| formula | space group | system | measured | theory | remark | result |
|---|---|---|---|---|---|---|
| Co₇Ti₂ | No. 12 | - | - | r2SCAN | doubtful | mass density 7.822 g/cm^3; average nearest-neighbor distance ⟨dNN⟩ 2.343 Å; unit cell dimension a 4.444 Å; lattice parameter b 8.276 Å; c lattice constant 6.274 Å; β (conventional cell) 110.7 degrees |
| Pt₂Ti₂Se₅Te₃ | No. 6 | - | - | rev-vdW-DF2 | - | mass density 7.506 g/cm^3; average nearest-neighbor distance ⟨dNN⟩ 2.553 Å; unit cell dimension a 6.140 Å; lattice parameter b 3.674 Å; c lattice constant 12.59 Å; β (conventional cell) 100.2 degrees |
| AuNaKFrTe₂ | No. 156 | - | - | r2SCAN | - | mass density 5.592 g/cm^3; average nearest-neighbor distance ⟨dNN⟩ 3.172 Å; unit cell dimension a 4.945 Å; c lattice constant 10.34 Å; average of the 3 shortest interatomic distances from the Na site 2.863 Å |
| GaInB₂Sb₄ | No. 1 | - | - | r2SCAN | - | mass density 5.851 g/cm^3; average nearest-neighbor distance ⟨dNN⟩ 2.447 Å; unit cell dimension a 8.292 Å; lattice parameter b 8.292 Å; c lattice constant 9.058 Å |
| BiSbOSe2 | Cmc21 | - | - | r2SCAN | - | mass density 6.961 g/cm^3; average nearest-neighbor distance ⟨dNN⟩ 2.462 Å; unit cell dimension a 3.902 Å; lattice parameter b 16.31 Å; c lattice constant 7.568 Å; average distance from the Se site to the atoms in its nearest-neighbour shell 3.012 Å |
| Nb₂SSeTe₂ | No. 156 | P3m1 order with 27% unlike pairs | - | r2SCAN+D3(BJ) | - | mass density 6.412 g/cm^3; average nearest-neighbor distance ⟨dNN⟩ 2.639 Å; unit cell dimension a 3.527 Å; c lattice constant 26.54 Å |
| C5H10N2Te2 | C2/c | - | - | HSE06+D3 | - | mass density 2.807 g/cm^3; average nearest-neighbor distance ⟨dNN⟩ 1.242 Å; unit cell dimension a 10.66 Å; lattice parameter b 9.984 Å; c lattice constant 7.852 Å; β (conventional cell) 90.43 degrees |
| Sn₃In₅AuAg₃ | No. 8 | - | - | r2SCAN | - | mass density 8.220 g/cm^3; average nearest-neighbor distance ⟨dNN⟩ 2.869 Å; unit cell dimension a 9.381 Å; lattice parameter b 9.372 Å; c lattice constant 8.151 Å; β (conventional cell) 125.1 degrees |
| Ag₅Co₆Ir | No. 65 | - | - | r2SCAN | - | mass density 10.54 g/cm^3; average nearest-neighbor distance ⟨dNN⟩ 2.634 Å; unit cell dimension a 3.924 Å; lattice parameter b 11.21 Å; c lattice constant 7.769 Å; average of the 12 shortest interatomic distances from the Ag site 2.733 Å |
| Cu₆Pt₅Ni₃Co₂ | No. 1 | P1 order with 62% unlike pairs | - | r2SCAN | - | mass density 13.55 g/cm^3; average nearest-neighbor distance ⟨dNN⟩ 2.530 Å; unit cell dimension a 4.502 Å; lattice parameter b 5.268 Å; c lattice constant 9.335 Å |
| Bi₂NiCu₂Ag₃ | No. 160 | - | - | r2SCAN | - | mass density 10.70 g/cm^3; average nearest-neighbor distance ⟨dNN⟩ 2.739 Å; unit cell dimension a 4.633 Å; c lattice constant 23.23 Å; average distance from the Bi site to the atoms in its nearest-neighbour shell 3.013 Å |
| Sn₄Pt₆Pd | No. 156 | - | - | PBEsol | - | mass density 15.00 g/cm^3; average nearest-neighbor distance ⟨dNN⟩ 2.666 Å; unit cell dimension a 4.488 Å; c lattice constant 11.12 Å; average distance from the Pt site to the atoms in its nearest-neighbour shell 2.893 Å |
| VSnS₂Se₂ | No. 164 | - | - | rVV10 | - | mass density 4.823 g/cm^3; average nearest-neighbor distance ⟨dNN⟩ 2.580 Å; unit cell dimension a 3.621 Å; c lattice constant 11.88 Å; average of the 6 shortest interatomic distances from the Sn site 2.593 Å |
| Ni₃Pt₄Pd | No. 139 | - | - | PBEsol | - | mass density 16.53 g/cm^3; average nearest-neighbor distance ⟨dNN⟩ 2.616 Å; unit cell dimension a 3.808 Å; c lattice constant 14.72 Å; average of the 12 shortest interatomic distances from the Pd site 2.702 Å |
| AlZn₂Au₈ | No. 12 | - | - | PBEsol | - | mass density 16.12 g/cm^3; average nearest-neighbor distance ⟨dNN⟩ 2.701 Å; unit cell dimension a 14.28 Å; lattice parameter b 4.080 Å; c lattice constant 6.457 Å; β (conventional cell) 108.3 degrees |
| AlNiRh | No. 69 | - | - | PBEsol | - | mass density 7.064 g/cm^3; average nearest-neighbor distance ⟨dNN⟩ 2.434 Å; unit cell dimension a 5.250 Å; lattice parameter b 7.731 Å; c lattice constant 8.738 Å; average of the 9 shortest interatomic distances from the Ni site 2.645 Å |
| NiTiSb2O8 | Cmmm | - | - | r2SCAN | - | mass density 5.996 g/cm^3; average nearest-neighbor distance ⟨dNN⟩ 1.972 Å; unit cell dimension a 6.478 Å; lattice parameter b 6.664 Å; c lattice constant 6.134 Å; average of the 6 shortest interatomic distances from the Ti site 1.966 Å |
| C₆H₂B₂Cl₂Se₄ | No. 2 | - | - | r2SCAN+D3(BJ) | - | mass density 2.621 g/cm^3; average nearest-neighbor distance ⟨dNN⟩ 1.528 Å; unit cell dimension a 4.104 Å; lattice parameter b 7.308 Å; c lattice constant 10.39 Å; average of the 2 shortest interatomic distances from the Se site 1.912 Å |
| AlB₅N₃Sb₃ | No. 38 | - | - | r2SCAN+rVV10 | - | mass density 4.474 g/cm^3; average nearest-neighbor distance ⟨dNN⟩ 1.798 Å; lattice parameter b 2.673 Å; c lattice constant 21.97 Å; average distance from the Sb site to the atoms in its nearest-neighbour shell 2.418 Å |
| Ga₈Te₅Se₃ | No. 6 | Pm order with 19% unlike pairs | - | HSE06+D3 | - | mass density 5.199 g/cm^3; average nearest-neighbor distance ⟨dNN⟩ 2.515 Å; unit cell dimension a 6.849 Å; lattice parameter b 3.962 Å; c lattice constant 16.86 Å; β (conventional cell) 90.01 degrees |
| TaHfGe | No. 139 | - | - | r2SCAN | - | mass density 13.12 g/cm^3; average nearest-neighbor distance ⟨dNN⟩ 2.752 Å; unit cell dimension a 3.855 Å; c lattice constant 14.72 Å; average of the 5 shortest interatomic distances from the Hf site 2.786 Å |
| Al₄NiCoIr₂ | No. 123 | - | - | r2SCAN | - | mass density 10.13 g/cm^3; average nearest-neighbor distance ⟨dNN⟩ 2.509 Å; unit cell dimension a 4.156 Å; c lattice constant 5.791 Å; average of the 8 shortest interatomic distances from the Ir site 2.582 Å |
| Cu₂Ni₅ | No. 71 | - | - | r2SCAN | - | mass density 9.275 g/cm^3; average nearest-neighbor distance ⟨dNN⟩ 2.453 Å; unit cell dimension a 2.484 Å; lattice parameter b 3.487 Å; c lattice constant 17.39 Å; average of the 12 shortest interatomic distances from the Ni site 2.475 Å |
| Kr | No. 194 | - | Kr (solid, Fm-3m): density 2.82 g/cm³ (solid state) | HSE06+D3 | - | mass density 2.417 g/cm^3 |
| Ta6CuC3S6 | C2/m | - | - | PBEsol | - | mass density 9.600 g/cm^3; average nearest-neighbor distance ⟨dNN⟩ 2.304 Å; unit cell dimension a 5.666 Å; lattice parameter b 9.815 Å; c lattice constant 8.775 Å; β (conventional cell) 102.4 degrees |
| SnAl₂GaCoSc₃Ge | No. 46 | - | - | r2SCAN | - | mass density 5.273 g/cm^3; average nearest-neighbor distance ⟨dNN⟩ 2.598 Å; unit cell dimension a 8.041 Å; lattice parameter b 11.73 Å; c lattice constant 6.797 Å; average of the 9 shortest interatomic distances from the Co site 2.568 Å |
| Ba7Al3O2 | Cmmm | - | - | PBEsol | - | mass density 4.808 g/cm^3; average nearest-neighbor distance ⟨dNN⟩ 2.851 Å; unit cell dimension a 5.244 Å; lattice parameter b 25.95 Å; c lattice constant 5.453 Å; average of the 12 shortest interatomic distances from the Al site 3.717 Å |
| CaNaAs | No. 216 | - | - | HSE06 | - | mass density 2.752 g/cm^3; average nearest-neighbor distance ⟨dNN⟩ 3.002 Å; unit cell dimension a 6.932 Å; average of the 8 shortest interatomic distances from the As site 3.002 Å |
| NaHSe | No. 11 | - | - | PBEsol | - | mass density 3.033 g/cm^3; average nearest-neighbor distance ⟨dNN⟩ 1.879 Å; c lattice constant 6.089 Å; average of the 10 shortest interatomic distances from the Na site 2.976 Å |
| ScMn2Ga4 | I4/mmm | - | - | r2SCAN | - | mass density 6.609 g/cm^3; average nearest-neighbor distance ⟨dNN⟩ 2.607 Å; unit cell dimension a 6.459 Å; c lattice constant 5.225 Å; average of the 10 shortest interatomic distances from the Mn site 2.660 Å |
| MnGe₃S₄ | No. 47 | - | - | PBEsol | not the ground state | mass density 4.531 g/cm^3; average nearest-neighbor distance ⟨dNN⟩ 2.605 Å; unit cell dimension a 3.723 Å; lattice parameter b 5.283 Å; c lattice constant 7.473 Å; average of the 6 shortest interatomic distances from the Mn site 2.589 Å |
| Rh₂MnIn | No. 123 | - | - | PBEsol | - | mass density 10.48 g/cm^3; average nearest-neighbor distance ⟨dNN⟩ 2.684 Å; unit cell dimension a 4.338 Å; c lattice constant 3.163 Å; average of the 8 shortest interatomic distances from the In site 2.684 Å |